First-principles data

HSE06//r2SCAN+rVV10 run on initially bare wurtzite ZnO(101̄0) with 3.0 O/nm² each replaced by 2 F, removal of one surface atom as ZnF2(g), 1.34 nm² cell (remark: not checked against measurements; an upper bound) finished: removal energy of the most easily removed site found, with surface species providing any ligands = 3.55 eV
rev-vdW-DF2//r2SCAN+rVV10 run on restructured a-InGaZnO₄ with OH groups after adsorption of 3.4 HF molecules per nm², removal of one surface atom as ZnF2(g), 1.16 nm² cell (remark: not checked against measurements; a rebuilt layer, which a real surface needn't reach; an upper bound; one patch of a glass that a learned potential made) finished: removal energy of the most easily removed site found, with surface species providing any ligands = 3.46 eV
r2SCAN+rVV10 run on Br adsorbed on clean Cu(110), coverage 2.8 nm⁻², removal of one surface atom as Cu(g), 0.72 nm² cell (remark: not checked against measurements; an upper bound) finished: removal energy of the most easily removed site found, with surface species providing any ligands = 4.41 eV
rev-vdW-DF2//r2SCAN+rVV10 run on initially bare m-ZrO₂(1̄11) after adsorption of 1.5 HBr/nm², removal of one surface atom as H2O(g), 1.33 nm² cell (remark: not checked against measurements; an upper bound) finished: removal energy of the most easily removed site found, with surface species providing any ligands = 2.49 eV
HSE06//r2SCAN+rVV10 run on In₂O₃(111) (bixbyite phase, fluorinated, 3.4 μ-F/nm²) + 0.6 adsorbed HF/nm², removal of one surface atom as InF3(g), 1.78 nm² cell (remark: not checked against measurements; an upper bound) finished: removal energy of the most easily removed site found, with surface species providing any ligands = 5.55 eV
rev-vdW-DF2//r2SCAN+rVV10 run on hydroxylated monoclinic HfO₂(001) with 7.6×10¹⁴ bridging OH/cm², after adsorbing 0.9×10¹⁴ HCl/cm², removal of one surface atom as H2O(g), 1.05 nm² cell (remark: not checked against measurements; an upper bound) finished: removal energy of the most easily removed site found, with surface species providing any ligands = 1.43 eV
r2SCAN+rVV10 run on AlN(0001) surface precovered with 3/4 ML NH₂ and 1/4 ML NH₃ atop Al, with 6.0 HF per nm² then adsorbed, removal of one surface atom as AlF3(g), 1.00 nm² cell (remark: not checked against measurements; an upper bound; the polar slab has an unscreened field) finished: removal energy of the most easily removed site found, with surface species providing any ligands = 8.24 eV
r2SCAN+rVV10 run on initially clean (100) surface of TiN after 8.4 N per nm² have each been replaced by 2 O, removal of one surface atom as TiO2(g), 0.71 nm² cell (remark: not checked against measurements; a rebuilt layer, which a real surface needn't reach; an upper bound) finished: removal energy of the most easily removed site found, with surface species providing any ligands = 10.17 eV
HSE06//r2SCAN+rVV10 run on initially bare β-Si3N4(10-10), after adsorbing 4.5 HF per nm², removal of one surface atom as NH3(g), 1.32 nm² cell (remark: not checked against measurements; a rebuilt layer, which a real surface needn't reach; an upper bound) finished: removal energy of the most easily removed site found, with surface species providing any ligands = 6.77 eV
RPBE//r2SCAN+rVV10 run on F-exchanged Si(100)-(2×1):Cl (one Cl per dimer atom) with 3.4 Cl per nm² converted to F, removal of one surface atom as SiF(g), 1.18 nm² cell (remark: not checked against measurements; an upper bound) finished: removal energy of the most easily removed site found, with surface species providing any ligands = 5.15 eV
RPBE//r2SCAN+rVV10 run on F adsorbed on clean W(110), coverage 10.6 nm⁻², removal of one surface atom as W(g), 0.85 nm² cell (remark: not checked against measurements; an upper bound) finished: removal energy of the most easily removed site found, with surface species providing any ligands = 7.61 eV
rev-vdW-DF2//r2SCAN+rVV10 run on initially bare Si0.5Ge0.5(100), with buckled dimers (p(2×2)), after adsorbing 6.5 F per nm², removal of one surface atom as SiF4(g), 1.23 nm² cell (remark: not checked against measurements; a rebuilt layer, which a real surface needn't reach; an upper bound; one random arrangement of the alloy) finished: removal energy of the most easily removed site found, with surface species providing any ligands = 1.28 eV
r2SCAN+rVV10 run on O-adsorbed diamond(100) (θ = 23.7 O/nm², clean starting surface: 2×1, symmetric dimers), removal of one surface atom as CO(g), 1.01 nm² cell (remark: not checked against measurements; a rebuilt layer, which a real surface needn't reach; an upper bound; r2SCAN+rVV10's magnetism here may be an artefact) finished: removal energy of the most easily removed site found, with surface species providing any ligands = 3.03 eV
HSE06//r2SCAN+rVV10 run on HBr/Ge(100) at a coverage of 3.1 HBr per nm², starting from the clean p(2×2) buckled-dimer surface, removal of one surface atom as GeBr(g), 1.28 nm² cell (remark: not checked against measurements; an upper bound) finished: removal energy of the most easily removed site found, with surface species providing any ligands = 4.85 eV
RPBE//r2SCAN+rVV10 run on O adsorbed on clean Al(111), coverage 10.9 nm⁻², removal of one surface atom as AlO(g), 0.83 nm² cell (remark: not checked against measurements; an upper bound) finished: removal energy of the most easily removed site found, with surface species providing any ligands = 5.66 eV
RPBE//r2SCAN+rVV10 run on HF/α-Al₂O₃(0001) adsorption system (5.1 molecules nm⁻², initially clean surface), removal of one surface atom as AlF3(g), 1.37 nm² cell (remark: not checked against measurements; a rebuilt layer, which a real surface needn't reach; an upper bound) finished: removal energy of the most easily removed site found, with surface species providing any ligands = 4.06 eV